Computed values

DFT (LDA) gives the (11-20) surface of Ba2N (dibarium nitride) [R-3m] (9.9 Å thick) a surface formation energy of 0.65 J m-2.
PBE+D3(BJ) predicts that the (001) surface of LiCd [Fd-3m] (11.3 Å film) (remark: doubtful: it includes the strain energy of another functional's geometry) has a surface formation energy of 1.04 J m-2.